r²SCAN+rVV10 run on monoclinic BaPtAs2 (P2/m) finished: CIELAB lightness L* = 70, a* (CIELAB colour) = 4, b* (CIELAB color) = 3, CIELAB chroma C* = 5
r²SCAN run on hexagonal SnTa3Se6 (P63/mcm) finished: real part ε1 of the complex permittivity for 633 nm light = 10, imaginary permittivity ε″ at 633 nm = 9.1